Relaxed structures from a DFT study of Sc on Al's site in Al2O3 (R-3c)

They can include metastable forms and reference structures, such as a clean host or a free molecule. Learned potentials proposed many of the starting structures, and made any amorphous part.

A periodic cell (Al75O114Sc, charge +1, net moment 1 μB), relaxed in HSE06:
190
Lattice="4.7529 10.9763 -4.3267 7.1293 -9.6043 -4.3267 -11.8822 -1.372 -4.3267" pbc="T T T"
O -0.729 -1.484 -11.891
O 1.65 0.109 -11.898
O -0.914 1.374 -11.907
Al -0.001 0.002 -11.054
Al 0.018 -2.734 -10.571
Al -2.377 1.373 -10.577
Al 2.381 1.369 -10.566
O -1.67 -5.379 -9.768
O -3.827 -4.114 -9.75
O 0.915 -4.118 -9.734
O -1.64 -2.852 -9.727
O 3.1 -2.857 -9.737
O -4.022 -1.258 -9.734
O 0.731 -1.256 -9.734
O 5.49 -1.264 -9.734
O -1.454 0.001 -9.739
O 3.301 -0.004 -9.735
O -4.023 1.262 -9.735
O 0.729 1.26 -9.742
O 5.482 1.259 -9.732
O -1.65 2.857 -9.746
O 3.105 2.856 -9.741
O -3.833 4.112 -9.735
O 0.922 4.115 -9.74
O -1.649 5.377 -9.733
Al -4.762 -5.471 -8.883
Al 0.005 -5.488 -8.892
Al -2.375 -1.362 -8.889
Al 2.377 -1.372 -8.893
Al 7.12 -1.332 -8.861
Al -4.752 2.742 -8.895
Al -0.003 2.739 -8.909
Al 4.755 2.746 -8.899
Al -2.379 6.854 -8.893
Al -4.75 -8.226 -8.398
Al -2.381 -4.112 -8.396
Al 2.366 -4.109 -8.411
Al -4.748 -0.005 -8.411
Al -0.001 0 -8.412
Al 4.742 0.005 -8.409
Al 9.513 0.017 -8.412
Al -2.385 4.112 -8.423
Al 2.38 4.109 -8.418
Al -4.756 8.222 -8.404
O -0.919 -9.613 -7.563
O -3.1 -8.344 -7.58
O -0.734 -6.754 -7.591
O -5.479 -6.745 -7.57
O -3.296 -5.485 -7.573
O 1.451 -5.49 -7.575
O -5.48 -4.23 -7.572
O -0.731 -4.236 -7.582
O 4.013 -4.224 -7.572
O -3.1 -2.636 -7.572
O 1.643 -2.632 -7.573
O 6.38 -2.62 -7.58
O -5.64 -1.398 -7.573
O -0.923 -1.372 -7.571
O 3.829 -1.377 -7.582
O 8.579 -1.338 -7.558
O -3.105 -0.115 -7.571
O 1.648 -0.113 -7.577
O 6.394 -0.103 -7.564
O -5.46 1.491 -7.57
O -0.745 1.484 -7.589
O 4.023 1.493 -7.579
O 8.78 1.492 -7.571
O -3.297 2.748 -7.572
O 1.446 2.743 -7.584
O 6.21 2.747 -7.572
O -5.483 4.004 -7.569
O -0.739 3.994 -7.589
O 4.034 4.015 -7.589
O 8.781 4.008 -7.576
O -7.862 5.604 -7.568
O -3.103 5.6 -7.574
O 1.651 5.597 -7.57
O -5.674 6.855 -7.562
O -0.904 6.855 -7.55
O -3.099 8.117 -7.572
Al -0.003 5.45 -6.773
Al -7.13 -6.861 -6.734
Al -2.376 -6.861 -6.729
Al 2.373 -6.859 -6.726
Al -4.741 -2.755 -6.726
Al -0.003 -2.746 -6.732
Al 4.738 -2.736 -6.726
Al 9.525 -2.662 -6.699
Al -7.07 1.386 -6.709
Al -2.385 1.368 -6.735
Al 2.373 1.373 -6.74
Al 7.133 1.381 -6.726
Al -4.752 5.486 -6.73
Al 4.761 5.486 -6.738
Al -2.368 9.602 -6.725
Al -2.38 -1.376 -6.25
Al 2.374 -1.373 -6.256
Al -4.74 2.748 -6.252
Al -0.023 2.731 -6.274
Al 4.759 2.75 -6.265
Al -2.386 6.867 -6.253
Al 2.408 6.877 -6.276
Al 2.375 -9.597 -6.244
Al -4.755 -5.492 -6.247
Al 0.001 -5.49 -6.25
Al 4.729 -5.47 -6.244
Al -7.098 -1.377 -6.235
Al 7.122 -1.362 -6.24
Al 7.126 6.846 -6.248
Al -9.453 2.681 -6.143
O 0.866 1.351 -5.455
O 3.097 2.698 -5.467
O 3.107 -8.115 -5.406
O 0.92 -6.861 -5.415
O 5.676 -6.842 -5.406
O -1.649 -5.603 -5.416
O 3.096 -5.596 -5.407
O 7.867 -5.559 -5.402
O -8.781 -4.015 -5.404
O -4.025 -4.011 -5.406
O 0.723 -4.007 -5.411
O 5.476 -3.999 -5.408
O -6.202 -2.755 -5.398
O -1.46 -2.75 -5.414
O 3.293 -2.743 -5.406
O -8.775 -1.488 -5.416
O -4.019 -1.493 -5.398
O 0.722 -1.491 -5.41
O 5.485 -1.491 -5.407
O -6.376 0.11 -5.38
O -1.666 0.11 -5.41
O 3.145 0.096 -5.45
O -8.566 1.323 -5.404
O -3.832 1.375 -5.405
O 5.679 1.377 -5.408
O -6.403 2.632 -5.412
O -1.659 2.636 -5.411
O -4.036 4.229 -5.409
O 0.697 4.237 -5.434
O 5.476 4.228 -5.401
O -1.476 5.485 -5.421
O 3.304 5.506 -5.422
O 5.479 6.745 -5.403
O 0.764 6.755 -5.363
O 3.102 8.348 -5.403
O 0.92 9.61 -5.402
Al 4.751 -8.224 -4.563
Al -2.376 -4.122 -4.58
Al 2.369 -4.115 -4.564
Al -4.736 -0.004 -4.556
Al -0.036 -0.025 -4.58
Al 4.783 -0.012 -4.574
Al -2.412 4.101 -4.568
Al 2.368 4.159 -4.635
Al 4.749 8.228 -4.559
Al -9.506 -0.029 -4.542
Al 2.377 -6.861 -4.086
Al -4.753 -2.745 -4.082
Al -0.004 -2.745 -4.087
Al 4.745 -2.744 -4.082
Al -7.112 1.353 -4.066
Al -2.376 1.375 -4.087
Al -0.131 5.493 -4.13
Al 4.758 5.491 -4.084
Sc 2.361 1.398 -3.972
O 1.593 5.585 -3.456
O -0.921 -4.119 -3.251
O -0.771 -1.275 -3.252
O 1.651 -5.384 -3.243
O 3.831 -4.116 -3.243
O -3.113 -2.867 -3.229
O 1.642 -2.876 -3.239
O -5.473 -1.264 -3.236
O 4.022 -1.254 -3.243
O 1.374 -0.125 -3.206
O -3.297 0.006 -3.24
O -5.475 1.262 -3.234
O -0.714 1.276 -3.249
O 4.173 1.261 -3.203
O -3.108 2.858 -3.242
O 1.574 3.108 -3.205
O -0.952 4.135 -3.242
O 3.797 4.132 -3.231
Al -2.392 -1.371 -2.4
Al 2.379 -1.416 -2.379
Al -0.051 2.782 -2.376
Al -0.012 -0.021 -1.915
O 0.916 -1.383 -1.054
O -1.651 -0.104 -1.078
O 0.747 1.501 -1.11

A periodic cell (Al75O114Sc), relaxed in HSE06:
190
Lattice="4.7529 10.9763 -4.3267 7.1293 -9.6043 -4.3267 -11.8822 -1.372 -4.3267" pbc="T T T"
O -0.731 -1.485 -11.894
O 1.648 0.114 -11.901
O -0.919 1.374 -11.902
Al -0.002 -0.001 -11.057
Al 0.005 -2.744 -10.573
Al -2.376 1.372 -10.575
Al 2.376 1.372 -10.576
O -1.646 -5.371 -9.732
O -3.83 -4.111 -9.73
O 0.922 -4.118 -9.732
O -1.645 -2.854 -9.735
O 3.103 -2.856 -9.738
O -4.019 -1.26 -9.74
O 0.729 -1.26 -9.737
O 5.48 -1.259 -9.739
O -1.454 -0.001 -9.739
O 3.298 0 -9.74
O -4.021 1.261 -9.734
O 0.727 1.26 -9.74
O 5.479 1.262 -9.737
O -1.649 2.857 -9.738
O 3.103 2.856 -9.74
O -3.831 4.112 -9.732
O 0.92 4.115 -9.737
O -1.651 5.376 -9.732
Al -4.759 -5.478 -8.884
Al 0.002 -5.487 -8.889
Al -2.373 -1.372 -8.895
Al 2.378 -1.372 -8.899
Al 7.127 -1.369 -8.895
Al -4.75 2.741 -8.891
Al -0.001 2.742 -8.899
Al 4.751 2.746 -8.899
Al -2.377 6.858 -8.889
Al -4.752 -8.225 -8.404
Al -2.374 -4.118 -8.412
Al 2.374 -4.115 -8.412
Al -4.746 -0.002 -8.411
Al 0 0.001 -8.414
Al 4.751 0 -8.414
Al 9.506 0.003 -8.412
Al -2.375 4.117 -8.412
Al 2.376 4.115 -8.414
Al -4.761 8.23 -8.404
O -0.923 -9.606 -7.574
O -3.103 -8.344 -7.574
O -0.728 -6.751 -7.576
O -5.485 -6.748 -7.563
O -3.298 -5.485 -7.567
O 1.455 -5.489 -7.571
O -5.484 -4.233 -7.569
O -0.726 -4.23 -7.572
O 4.018 -4.224 -7.569
O -3.095 -2.637 -7.571
O 1.647 -2.635 -7.573
O 6.402 -2.628 -7.573
O -5.634 -1.401 -7.58
O -0.919 -1.372 -7.573
O 3.836 -1.385 -7.59
O 8.583 -1.361 -7.571
O -3.101 -0.114 -7.574
O 1.653 -0.116 -7.583
O 6.4 -0.11 -7.573
O -5.459 1.491 -7.566
O -0.741 1.486 -7.59
O 4.026 1.49 -7.583
O 8.779 1.487 -7.572
O -3.291 2.749 -7.569
O 1.449 2.743 -7.583
O 6.21 2.744 -7.573
O -5.478 4.005 -7.568
O -0.729 4.007 -7.573
O 4.034 4.015 -7.59
O 8.778 4.005 -7.571
O -7.852 5.6 -7.569
O -3.105 5.6 -7.571
O 1.647 5.598 -7.573
O -5.673 6.857 -7.563
O -0.925 6.86 -7.572
O -3.107 8.122 -7.576
Al -7.131 -6.862 -6.727
Al -2.377 -6.859 -6.731
Al 2.375 -6.859 -6.727
Al -4.739 -2.758 -6.73
Al -0.001 -2.746 -6.73
Al 4.755 -2.743 -6.733
Al 9.51 -2.725 -6.73
Al -7.091 1.397 -6.706
Al -2.377 1.37 -6.733
Al 2.376 1.372 -6.741
Al 7.131 1.373 -6.73
Al -4.752 5.488 -6.727
Al -0.002 5.49 -6.73
Al 4.751 5.49 -6.733
Al -2.376 9.604 -6.731
Al -2.381 -1.378 -6.254
Al 2.381 -1.38 -6.262
Al 7.136 -1.372 -6.254
Al -0.01 2.744 -6.262
Al 4.757 2.752 -6.262
Al 2.372 6.867 -6.254
Al 2.373 -9.6 -6.246
Al -4.756 -5.493 -6.246
Al -0.001 -5.489 -6.249
Al 4.739 -5.477 -6.248
Al -7.098 -1.372 -6.241
Al -4.738 2.75 -6.248
Al -9.522 2.772 -6.241
Al 7.126 6.844 -6.248
Al -2.378 6.861 -6.249
O 3.159 0.083 -5.466
O 0.868 1.338 -5.466
O 3.101 2.695 -5.466
O 3.104 -8.119 -5.405
O 0.922 -6.861 -5.412
O 5.666 -6.855 -5.406
O -1.651 -5.601 -5.412
O 3.1 -5.599 -5.406
O 7.845 -5.586 -5.381
O -8.779 -4.013 -5.406
O -4.026 -4.009 -5.409
O 0.726 -4.009 -5.407
O 5.476 -4.004 -5.404
O -6.205 -2.749 -5.405
O -1.458 -2.75 -5.414
O 3.296 -2.747 -5.408
O -8.779 -1.48 -5.424
O -4.023 -1.488 -5.403
O 0.725 -1.494 -5.412
O 5.492 -1.496 -5.413
O -6.384 0.115 -5.381
O -1.666 0.107 -5.413
O -8.588 1.37 -5.424
O -3.829 1.375 -5.404
O 5.683 1.375 -5.412
O -6.394 2.636 -5.406
O -1.652 2.635 -5.408
O -4.023 4.231 -5.406
O 0.72 4.235 -5.412
O 5.483 4.229 -5.408
O -1.459 5.492 -5.407
O 3.302 5.505 -5.413
O 5.481 6.745 -5.404
O 0.723 6.754 -5.414
O 3.098 8.344 -5.403
O 0.917 9.607 -5.409
Al 4.75 -8.231 -4.563
Al -2.378 -4.119 -4.569
Al 2.372 -4.118 -4.564
Al -9.506 0 -4.565
Al -4.742 0 -4.558
Al -0.037 -0.027 -4.58
Al 4.794 -0.018 -4.58
Al -2.376 4.121 -4.564
Al 2.371 4.161 -4.58
Al 4.746 8.223 -4.558
Al 2.376 -6.862 -4.086
Al -4.756 -2.745 -4.086
Al -0.006 -2.75 -4.085
Al 4.748 -2.748 -4.086
Al -7.124 1.367 -4.078
Al -2.378 1.378 -4.086
Al -0.002 5.496 -4.084
Al 4.758 5.486 -4.086
Sc 2.376 1.372 -3.982
O -0.774 -1.281 -3.253
O 1.653 5.426 -3.253
O 1.649 -5.384 -3.242
O -0.925 -4.118 -3.247
O 3.83 -4.119 -3.242
O -3.113 -2.862 -3.244
O 1.643 -2.879 -3.239
O -5.479 -1.262 -3.241
O 4.022 -1.257 -3.249
O 1.369 -0.136 -3.207
O -3.301 0.005 -3.242
O -5.479 1.264 -3.236
O -0.724 1.261 -3.249
O 4.186 1.254 -3.207
O -3.106 2.858 -3.242
O 1.573 2.999 -3.207
O -0.939 4.132 -3.239
O 3.83 4.112 -3.248
Al -2.396 -1.378 -2.403
Al 2.379 -1.418 -2.38
Al -0.042 2.765 -2.38
Al -0.016 -0.028 -1.914
O 0.914 -1.389 -1.054
O -1.655 -0.112 -1.078
O 0.73 1.482 -1.097

A periodic cell (Al75O114Sc, charge -1, net moment 1 μB), relaxed in HSE06:
190
Lattice="4.7529 10.9763 -4.3267 7.1293 -9.6043 -4.3267 -11.8822 -1.372 -4.3267" pbc="T T T"
O -0.726 -1.481 -11.899
O 1.648 0.115 -11.901
O -0.916 1.373 -11.897
Al 0.005 0.003 -11.055
Al 0.008 -2.746 -10.579
Al -2.378 1.368 -10.579
Al 2.384 1.378 -10.574
O 3.289 -0.019 -9.761
O 5.47 1.258 -9.751
O 3.102 2.867 -9.752
O -1.647 -5.385 -9.742
O -3.826 -4.124 -9.734
O 0.924 -4.112 -9.73
O -1.63 -2.871 -9.733
O 3.104 -2.855 -9.732
O -3.938 -1.305 -9.745
O 0.728 -1.262 -9.736
O 5.48 -1.262 -9.736
O -1.443 0.001 -9.734
O -4.023 1.261 -9.738
O 0.732 1.261 -9.736
O -1.646 2.855 -9.736
O -3.806 4.136 -9.728
O 0.915 4.117 -9.738
O -1.64 5.382 -9.729
Al -4.752 -5.49 -8.89
Al 0.002 -5.489 -8.897
Al -2.345 -1.387 -8.894
Al 2.375 -1.37 -8.893
Al 7.126 -1.37 -8.889
Al 0 2.744 -8.891
Al -4.716 2.762 -8.878
Al -2.378 6.861 -8.888
Al 4.755 2.758 -8.85
Al -4.752 -8.231 -8.408
Al -2.374 -4.123 -8.414
Al 2.378 -4.116 -8.409
Al -4.739 -0.051 -8.412
Al 0 0.004 -8.413
Al 4.745 0.002 -8.422
Al 9.504 -0.003 -8.411
Al -2.367 4.126 -8.413
Al 2.369 4.129 -8.427
Al -4.75 8.237 -8.412
O 6.306 2.698 -7.68
O 4.005 4.109 -7.671
O -0.923 -9.603 -7.582
O -3.104 -8.342 -7.575
O -5.481 -6.751 -7.566
O -0.727 -6.748 -7.584
O -3.299 -5.493 -7.577
O 1.457 -5.488 -7.578
O -5.477 -4.237 -7.566
O -0.723 -4.229 -7.579
O 4.024 -4.226 -7.567
O -3.094 -2.646 -7.559
O 1.648 -2.635 -7.57
O 6.401 -2.639 -7.567
O -0.916 -1.375 -7.573
O 3.831 -1.379 -7.574
O 8.591 -1.384 -7.58
O -3.098 -0.121 -7.568
O 1.639 -0.12 -7.573
O 6.408 -0.132 -7.582
O 3.961 1.446 -7.645
O -5.476 1.479 -7.591
O -0.742 1.483 -7.58
O 8.797 1.478 -7.572
O -3.291 2.75 -7.57
O 1.433 2.749 -7.583
O -0.735 4.008 -7.568
O 8.789 4.008 -7.577
O -7.853 5.607 -7.571
O -3.101 5.606 -7.567
O 1.635 5.61 -7.576
O -5.669 6.871 -7.564
O -0.922 6.861 -7.564
O -3.103 8.122 -7.572
O -5.66 -1.403 -7.517
O -5.465 4.025 -7.534
Al -7.13 1.367 -6.758
Al -7.128 -6.86 -6.727
Al -2.371 -6.861 -6.734
Al 2.373 -6.863 -6.736
Al -4.745 -2.76 -6.714
Al 0.001 -2.749 -6.73
Al 4.754 -2.745 -6.725
Al 9.51 -2.748 -6.731
Al -2.381 1.368 -6.729
Al 2.355 1.376 -6.731
Al 7.132 1.359 -6.734
Al -4.746 5.499 -6.718
Al -0.005 5.489 -6.725
Al 4.753 5.512 -6.75
Al -2.379 9.61 -6.73
Al -0.003 -5.494 -6.251
Al -2.382 -1.377 -6.25
Al -9.514 2.734 -6.252
Al 2.372 6.862 -6.251
Al 2.368 -9.598 -6.245
Al -4.751 -5.492 -6.25
Al 4.749 -5.49 -6.25
Al -7.118 -1.377 -6.245
Al 2.376 -1.371 -6.249
Al 7.137 -1.37 -6.241
Al -0.005 2.737 -6.244
Al -4.758 2.752 -6.248
Al -2.377 6.866 -6.247
Al 7.125 6.865 -6.246
Sc 4.786 2.756 -6.123
O 3.134 -8.114 -5.447
O 0.931 -6.859 -5.43
O 5.674 -6.86 -5.406
O -1.669 -5.576 -5.447
O 3.108 -5.596 -5.412
O 7.852 -5.598 -5.397
O -8.777 -4 -5.406
O -4.028 -4.006 -5.405
O 0.725 -4.008 -5.41
O 5.481 -4.019 -5.403
O -6.21 -2.752 -5.392
O -1.456 -2.741 -5.41
O 3.295 -2.749 -5.409
O -8.774 -1.483 -5.409
O -4.022 -1.49 -5.397
O 0.723 -1.493 -5.408
O 5.484 -1.522 -5.398
O -6.4 0.113 -5.411
O -1.669 0.104 -5.406
O 3.1 0.103 -5.407
O 5.825 1.144 -5.358
O 0.845 1.324 -5.422
O -8.584 1.369 -5.415
O -3.839 1.373 -5.413
O -6.405 2.632 -5.417
O -1.658 2.631 -5.408
O 2.861 2.603 -5.361
O -4.021 4.23 -5.399
O 0.693 4.241 -5.402
O 5.584 4.436 -5.369
O -1.468 5.495 -5.403
O 3.293 5.491 -5.414
O 0.723 6.752 -5.408
O 5.473 6.827 -5.422
O 3.097 8.351 -5.408
O 0.918 9.609 -5.408
Al 4.755 -8.236 -4.568
Al -2.377 -4.112 -4.569
Al 2.375 -4.118 -4.566
Al -9.506 0.001 -4.568
Al -4.754 -0.002 -4.567
Al -0.024 -0.015 -4.568
Al 4.751 -0.032 -4.553
Al -2.379 4.116 -4.564
Al 2.344 4.125 -4.564
Al 4.749 8.259 -4.569
Al 2.389 -6.865 -4.104
Al 4.757 -2.757 -4.085
Al -4.757 -2.744 -4.078
Al 0.002 -2.741 -4.089
Al -7.13 1.371 -4.099
Al -2.383 1.373 -4.086
Al 2.342 1.379 -4.084
Al -0.012 5.491 -4.085
Al 4.776 5.518 -4.089
O 1.66 -5.363 -3.257
O 1.653 -2.846 -3.253
O -5.482 1.26 -3.256
O -3.107 2.86 -3.251
O 3.831 4.116 -3.267
O -0.929 -4.094 -3.25
O 3.836 -4.115 -3.241
O -3.11 -2.851 -3.242
O -5.483 -1.26 -3.246
O -0.733 -1.261 -3.246
O 4.027 -1.273 -3.241
O -3.301 -0.002 -3.249
O 1.445 -0.001 -3.241
O 4.02 1.246 -3.246
O -0.743 1.259 -3.235
O 1.619 2.857 -3.201
O -0.929 4.116 -3.241
O 1.641 5.377 -3.245
Al -2.383 -1.369 -2.401
Al 2.376 -1.368 -2.403
Al -0.015 2.744 -2.39
Al -0.002 0.006 -1.924
O 0.923 -1.355 -1.079
O -1.647 -0.114 -1.082
O 0.722 1.482 -1.073

A periodic cell (Al75O114Sc, charge +1, net moment 1 μB), relaxed in DD-r2SCAN (32.2% exact exchange):
190
Lattice="4.7188 10.8976 -4.2966 7.0782 -9.5354 -4.2966 -11.797 -1.3622 -4.2966" pbc="T T T"
O -0.727 -1.477 -11.808
O 1.635 0.105 -11.818
O -0.907 1.362 -11.828
Al -0.004 0.001 -10.978
Al 0.024 -2.714 -10.498
Al -2.361 1.362 -10.506
Al 2.363 1.357 -10.493
O -1.654 -5.342 -9.695
O -3.797 -4.084 -9.682
O 0.907 -4.091 -9.666
O -1.62 -2.828 -9.65
O 3.073 -2.838 -9.672
O -3.989 -1.255 -9.673
O 5.442 -1.257 -9.673
O 0.726 -1.248 -9.668
O -1.445 0 -9.673
O 3.274 -0.005 -9.668
O 5.443 1.249 -9.667
O -3.994 1.251 -9.67
O 0.723 1.251 -9.675
O -1.638 2.834 -9.68
O 3.083 2.833 -9.674
O -3.808 4.079 -9.669
O 0.914 4.083 -9.674
O -1.64 5.336 -9.671
Al 0.008 -5.451 -8.826
Al -4.727 -5.432 -8.821
Al -2.358 -1.351 -8.825
Al 2.36 -1.363 -8.831
Al 7.07 -1.342 -8.826
Al -4.719 2.719 -8.835
Al -0.004 2.72 -8.846
Al 4.72 2.723 -8.838
Al -2.362 6.803 -8.835
Al 2.349 -4.081 -8.355
Al -4.713 -0.008 -8.358
Al -0.001 0 -8.355
Al 4.712 0.001 -8.355
Al 9.441 0.011 -8.358
Al -2.367 4.082 -8.365
Al 2.361 4.079 -8.361
Al -4.716 -8.169 -8.344
Al -2.363 -4.085 -8.326
Al -4.726 8.159 -8.348
O -0.913 -9.547 -7.511
O -3.078 -8.285 -7.53
O -5.439 -6.7 -7.521
O -0.729 -6.71 -7.538
O 1.442 -5.453 -7.522
O -3.271 -5.448 -7.519
O -5.441 -4.201 -7.523
O -0.724 -4.207 -7.526
O 3.982 -4.195 -7.521
O -3.078 -2.619 -7.518
O 1.63 -2.616 -7.521
O 6.333 -2.606 -7.533
O -5.597 -1.391 -7.526
O -0.915 -1.362 -7.518
O 3.802 -1.37 -7.531
O 8.523 -1.349 -7.512
O -3.083 -0.115 -7.521
O 1.635 -0.114 -7.525
O 6.353 -0.109 -7.52
O -5.419 1.476 -7.52
O -0.74 1.473 -7.538
O 3.996 1.477 -7.529
O 8.717 1.476 -7.521
O -3.272 2.727 -7.52
O 1.437 2.722 -7.531
O 6.166 2.724 -7.521
O -5.446 3.972 -7.517
O -0.732 3.971 -7.536
O 4.002 3.985 -7.534
O 8.718 3.977 -7.526
O -7.811 5.558 -7.511
O -3.088 5.556 -7.526
O 1.637 5.554 -7.523
O -5.637 6.801 -7.511
O -0.913 6.806 -7.517
O -3.084 8.06 -7.523
Al -7.079 -6.813 -6.688
Al -2.359 -6.815 -6.68
Al 2.357 -6.811 -6.679
Al -4.709 -2.737 -6.681
Al -0.002 -2.727 -6.682
Al 4.705 -2.72 -6.682
Al -7.013 1.37 -6.663
Al -2.367 1.358 -6.689
Al 2.356 1.358 -6.695
Al 7.083 1.365 -6.684
Al -4.72 5.442 -6.684
Al -0.004 5.432 -6.726
Al 4.721 5.448 -6.689
Al -2.354 9.529 -6.679
Al 9.47 -2.629 -6.621
Al 2.358 -9.531 -6.203
Al -4.722 -5.455 -6.205
Al 0.001 -5.453 -6.205
Al 4.696 -5.431 -6.204
Al -7.047 -1.369 -6.196
Al -2.363 -1.368 -6.207
Al 2.357 -1.367 -6.214
Al 7.07 -1.356 -6.21
Al -4.706 2.726 -6.211
Al -0.023 2.716 -6.233
Al 4.729 2.726 -6.226
Al -2.376 6.817 -6.22
Al 2.362 6.824 -6.225
Al 7.072 6.791 -6.206
Al -9.371 2.65 -6.088
O 3.086 -8.06 -5.37
O 0.913 -6.815 -5.377
O 5.637 -6.793 -5.372
O -1.638 -5.564 -5.379
O 3.074 -5.558 -5.37
O 7.818 -5.515 -5.369
O -8.72 -3.991 -5.368
O -3.997 -3.985 -5.372
O 0.718 -3.982 -5.372
O 5.438 -3.973 -5.372
O -6.161 -2.735 -5.367
O -1.45 -2.733 -5.377
O 3.268 -2.727 -5.37
O -8.714 -1.48 -5.382
O -3.991 -1.482 -5.364
O 0.717 -1.483 -5.373
O 5.448 -1.484 -5.375
O -1.654 0.107 -5.374
O 3.124 0.09 -5.413
O -8.5 1.303 -5.364
O 0.858 1.34 -5.418
O -3.805 1.364 -5.369
O 5.64 1.362 -5.375
O -6.357 2.61 -5.374
O -1.647 2.616 -5.375
O 3.08 2.669 -5.431
O -4.01 4.195 -5.372
O 0.695 4.205 -5.393
O 5.431 4.195 -5.364
O -1.481 5.44 -5.394
O 3.261 5.467 -5.367
O 0.725 6.696 -5.352
O 5.433 6.692 -5.365
O 3.074 8.283 -5.366
O 0.913 9.538 -5.369
O -6.327 0.105 -5.345
Al 2.356 4.104 -4.61
Al 4.718 -8.167 -4.534
Al -2.361 -4.093 -4.544
Al 2.352 -4.088 -4.532
Al -9.438 -0.035 -4.508
Al -4.7 -0.006 -4.525
Al -0.037 -0.029 -4.55
Al 4.752 -0.016 -4.545
Al -2.396 4.07 -4.538
Al 4.709 8.165 -4.528
Al 2.36 -6.814 -4.06
Al -4.722 -2.727 -4.059
Al -0.007 -2.73 -4.057
Al 4.711 -2.728 -4.057
Al -2.358 1.364 -4.061
Al 4.721 5.447 -4.052
Al -0.138 5.466 -4.135
Al -7.06 1.339 -4.037
Sc 2.342 1.38 -3.94
O 1.583 5.533 -3.398
O 1.636 -5.349 -3.22
O -0.92 -4.092 -3.223
O 3.802 -4.09 -3.222
O 1.627 -2.86 -3.216
O -3.093 -2.846 -3.216
O -5.436 -1.257 -3.216
O -0.768 -1.268 -3.232
O 3.992 -1.249 -3.224
O 1.361 -0.134 -3.184
O -3.272 0.005 -3.22
O 4.148 1.249 -3.182
O -5.435 1.252 -3.212
O -0.706 1.268 -3.229
O -3.084 2.836 -3.221
O 1.567 3.094 -3.184
O -0.939 4.113 -3.227
O 3.774 4.094 -3.205
Al -2.377 -1.366 -2.387
Al 2.361 -1.412 -2.363
Al -0.049 2.766 -2.365
Al -0.014 -0.023 -1.903
O -1.639 -0.105 -1.073
O 0.745 1.49 -1.108
O 0.905 -1.377 -1.046
